DFT results

We ran DFT (r2SCAN) on Co at the Σ3 (111)[1-10] symmetric tilt grain boundary of bcc Nb (substituting on the most compressed Nb site, one solute atom per 0.76 nm²) (remark: this method missed its lab check; a lower structure of the clean boundary exists) and found that its ΔE_seg (bulk Nb substitutional reference, negative = exothermic segregation) is -0.99 eV.